{"formula": "colusite Cu13Ge3S16W", "xc": "r2SCAN", "field gradient Vzz (Ge) [×10²¹ V/m²]": 0.23, "field gradient's asymmetry (Ge)": 0.00, "quadrupole coupling size (Ge) [MHz]": 1.11, "highest NQR line (Ge) [MHz]": 0.185, "field gradient Vzz (W) [×10²¹ V/m²]": 0.00}